Calculated properties

RPBE//rev-vdW-DF2 gives atomic F adsorbed on Si-terminated TaSi2(10-12) precovered with 19.6 F per nm² (1.53 nm² cell) (remark: the same calculation in rev-vdW-DF2 missed its lab check on clean surfaces; the surface itself rearranges; the layer rearranges into a lower form than its reference; the layer has a lower arrangement that the search missed; may include a further rebuilding of the surface) an adsorption energy (negative if bound) of -4.59 eV and a change in adsorption energy from the clean surface (positive if weaker) of 0.11 eV. RPBE-D3//r²SCAN+rVV10 predicts that Si2Cl6 adsorbed on fluorinated β-Ga2O3(010), with 2.9 terminal F and 8.7 bridging F per nm² (coverage 0.73 per nm², intact) (remark: not checked against measurements; the surface is metastable, as it has a lower form) has an adsorption energy (negative if bound) of -0.40 eV. r²SCAN+rVV10//rev-vdW-DF2 predicts that NiCp(NO) adsorbed on Al/Ni-terminated NiAl(110) precovered with 6.4 CH3 per nm² (surface cell area 0.94 nm²) (remark: the same calculation in rev-vdW-DF2 missed its lab check on clean surfaces) has an adsorption energy (negative if bound) of -1.94 eV and a change in adsorption energy from the clean surface (positive if weaker) of 0.57 eV. ωB97M-V//r²SCAN+rVV10 gives PH3 adsorbed on β-Si3N4(0001) with 6.0 Si-H and 6.0 NH per nm² (coverage 0.67 per nm², intact) (remark: not checked against measurements) an adsorption energy (negative if bound) of -0.30 eV. RPBE//rev-vdW-DF2 gives Co(tmeda)Cl2 adsorbed on Si-terminated CoSi2(111) precovered with 8.1 H per nm² (1.49 nm² cell, tmeda: tetramethylethylenediamine) (remark: the same calculation in rev-vdW-DF2 missed its lab check on clean surfaces; an adsorbed state may be short-lived; it may split as it lands; the layer has a lower arrangement that the search missed) an adsorption energy (negative if bound) of -0.31 eV. vdW-DF2 gives hexafluorobutadiene adsorbed on W(110), with half a layer of O in threefold hollows (2×1) (molecular adsorbate, areal density 0.88 nm⁻²) (remark: not checked against measurements) an adsorption energy (negative if bound) of -0.13 eV. RPBE-D3//r²SCAN+rVV10 predicts that B2H6 adsorbed on aminated monoclinic HfO2(001), with 3.8 bridging NH2 and 3.8 bridging OH per nm² (molecular adsorbate, areal density 0.95 nm⁻²) (remark: not checked against measurements; the surface is metastable, as it has a lower form) has an adsorption energy (negative if bound) of -0.39 eV. r²SCAN+rVV10//rev-vdW-DF2 predicts that CH3N(CH3)CH2CHCH2* on NiSi(010) (Ni/Si termination, cell with b < a < c) (remark: the same calculation in rev-vdW-DF2 missed its lab check) has an adsorption energy (negative if bound) of -3.40 eV and a formation energy (against CH4(g), NH3(g) and H2(g)) of 2.60 eV.